Computed values

Crystal & Symmetry & System & Method & Remark & Result \\
\hline
zinc-blende GaAs & - & Bi_Ga, charge 0, atom: Ga with 4 As at 2.42 to 2.46 Å, 4.1 Å from the defect & HSE06 ΔSCF on r²SCAN geometries & such values missed their lab check, which had only other elements; one k-point can split like atoms by about 0.3 eV & core-level Ga 2p binding-energy shift (relative to the perfect crystal) -0.01 eV \\
a-Si3N4 whose surface holds 4.3 F and 4.3 NH per nm² & - & C atom (in CO; bonded to O, and to N and Si of the surface) of reacted CO (inserted into a surface Si-N bond), coverage 0.86 per nm² & r²SCAN on r²SCAN+rVV10 geometries & one small patch, and a learned potential made the glass; the surface is metastable, as it has a lower form; other products may be lower; less sure, as electrons probably drifted into a level that the hole pulls down & Bader charge of C (with the core hole, counting its charge) 0.02 e; adsorbate's gain of Bader electrons with the core hole (which overstates the charge transfer) 1.02 \\
HBr/GaN(10-10) (4.1 molecules nm⁻² adsorbed on the clean surface) & - & 0.99 nm² cell & HSE06//r²SCAN+rVV10 & - & shift of the vacuum level from the unmodified surface (against the potential deep in the slab) 1.31 eV \\
amorphous In-Ga-Zn-O (In:Ga:Zn = 1:4:1) & - & O atom (neighbours Ga at 1.85 Å (which has 4 O), Ga at 1.92 Å (5 O), Ga at 2.09 Å (5 O); 3.06 Å from the defect) at an O vacancy holding one H (charge +1; as H on metal; the missing O was bonded to 1 In, 1 Ga and 1 Zn; nearest metals Ga at 1.9 Å, In at 2.2 Å, Zn at 2.2 Å, Ga at 3.4 Å and Ga at 3.6 Å) & HSE06 on r²SCAN geometries & such values missed their lab check; a learned potential made the glass & quadrupole coupling C_Q of ¹⁷O 4.98 MHz; field-gradient asymmetry η 0.32 \\
cubic BN & - & Si_B-V_B pair, charge -1, spin 1/2, about Cs symmetry, nucleus: Si with 4 N at 1.62 to 1.74 Å, part of the defect, 3.97 Å from the atom with the most spin & PBEsol on HSE06 geometries & the isotropic part lacks core polarization & isotropic ²⁹Si hyperfine coupling a -2.01 MHz; axial ²⁹Si hyperfine coupling b (A∥ = a + 2b) -0.63 MHz \\
amorphous In-Ga oxide (In:Ga = 2:1) & - & In atom (bonded to 6 O at 2.11 to 2.26 Å), defect-free, quenched sample 3 & r²SCAN with semicore states & such values missed their lab check, which had only other elements; a learned potential made the glass & quadrupole coupling C_Q of ¹¹⁵In 154 MHz \\
hydroxylated (010) face of beta-Ga2O3 bearing 5.8 terminal and 5.8 bridging OH groups per square nanometer & - & O atom (in C2H3O2; bonded to C, and to Ga of the surface; one of 2 alike) of the adsorbed product of the step OH* + AcOH → OAc* + H2O, coverage 0.73 per nm² & r²SCAN ΔSCF on r²SCAN+rVV10 geometries & not checked against measurements; the product may have lower forms & core-level O 1s binding-energy shift (relative to O bonded to C in gaseous AcOH) -1.14 eV; initial-state part of the O 1s shift (relative to O bonded to C in gaseous AcOH) 0.59 eV; final-state (screening) part of the O 1s shift (relative to O bonded to C in gaseous AcOH) -1.73 eV \\
Ni2Al3 & P-3m1, #164 & potassium diffusion by exchange with a vacancy, on Ni's site, paired with a vacancy of Ni, rich limits set by the pure elements or spontaneous vacancies, ignoring other compounds & RPBE on r²SCAN geometries & the same calculation in r2SCAN missed its lab check; an upper bound; diffusion in real samples may be far faster & activation energy of diffusion with equilibrium vacancies (Ni-rich) 2.29 eV; activation energy of diffusion with equilibrium vacancies (Al-rich) 0.81 eV \\